Computed values

r2SCAN+rVV10 with HSE06 band edges predicts that a BaMg2Sb2(0001)/hexagonal BN(0001) junction has a valence-band offset (BaMg2Sb2 minus BN) of 2.90 eV and a conduction-band offset (BaMg2Sb2 minus BN) of -1.45 eV.
r2SCAN+rVV10 predicts that Mo5Si3(110) on top of NdCuS2(001) has a shortest interatomic distance across the interface of 2.42 Å and a dipole-induced potential shift at the interface of 0.239 eV.
r2SCAN+rVV10 with HSE06 band edges gives 1L-ZrNCl supported on Ti(10-11) (remark: the sheet didn't stay whole; this method failed a lab check: a barrier's change between two contacts, against spectra) an n-SBH of -0.326 eV and a p-SBH of 3.21 eV.
r2SCAN+rVV10 gives WSi2(001) on top of LaCuO2(01-12) (remark: this method failed a lab check: work of separation) a work of separation of 2.06 J m⁻².